Calculated properties

1. PbGe2Si5 [Pmm2, no. 25], uniaxial strain ε = -1.2% along [001]: HSE06 calculated band gap 0.55 eV
2. Mn2MoN [P-6m2]: PBEsol length of lattice vector a 2.657 Å, lattice parameter c 6.735 Å, crystal density 8.863 g/cm^3, mean nearest-neighbour (NN) spacing 2.128 Å, shortest Mo–X distance (X any atom) 2.644 Å
3. Ni5AuAgIn5 [Cm, no. 8]: SevenNet-l3i5 (machine-learned potential) formation energy from the elements -0.10 eV/atom
4. Ti3Ge [Pm-3n, no. 223]: MACE-MPA-0 (machine-learned potential) (remark: without LO-TO splitting) maximum zone-center phonon frequency (no LO-TO splitting) 319 cm⁻¹